Computed values

compound & space group & case & functional & remark & substitution energy E_sub [eV] \\
\hline
cubic PdAl & P213, no. 198 & zinc replacing palladium, sublattice concentration 1/16 & LDA & doubtful: it includes the strain energy of another functional's geometry & 1.41 \\
tetragonal ScZr3Pd12 & P4/mmm, no. 123 & cobalt replacing palladium (site 4 of 5), sublattice concentration 1/24 & GGA-PBEsol & - & 1.50 \\
orthorhombic TiGe3O8 & Pmmm, no. 47 & aluminum replacing germanium (site 2 of 3), sublattice concentration 1/9 & LDA & doubtful: it includes the strain energy of another functional's geometry & -2.02 \\
Mg3Cu8Zn & Cm & Li substituting for Cu (site 3 of 4), 1 in 24 & r²SCAN & - & 0.25 \\
cubic MoCoGa & F-43m, no. 216 & vanadium replacing molybdenum, sublattice concentration 1/8 & optB88-vdW & doubtful: it includes the strain energy of another functional's geometry & -0.31 \\
triclinic K2BaCd2Te4 & P-1, no. 2 & copper replacing cadmium, sublattice concentration 1/6 & r²SCAN & - & 1.62 \\
Au5Ag4 & I4/mmm & Cu substituting for Au (next to 4 Ag and 8 Au), 1 in 15 & PET-OMat-S (machine-learned potential) & - & 0.17 \\
monoclinic BaAg2SiSe2Te2 & C2, no. 5 & arsenic replacing selenium, sublattice concentration 1/8 & optB86b-vdW & doubtful: it includes the strain energy of another functional's geometry & 1.31 \\
SrCaRu2O6 & Amm2 & H substituting for O (site 2 of 4), 1 in 18 & GGA-PBEsol & - & 2.87 \\
trigonal LuPdAs & P31m, no. 157 & gold replacing palladium, sublattice concentration 1/9 & r²SCAN & - & 1.19 \\
trigonal Hf3Sn2S7Se3 & P3m1, no. 156 & antimony replacing selenium (site 3 of 3), sublattice concentration 1/9 & LDA & - & 1.43 \\
orthorhombic W2MoVS8 & Imm2, no. 44 & phosphorus replacing sulfur (site 3 of 4), sublattice concentration 1/16 & HSE06+D3(BJ) & doubtful: the cells may differ in a second way, such as a distortion that only some of them made, so their differences needn't come from the stated change & 2.16 \\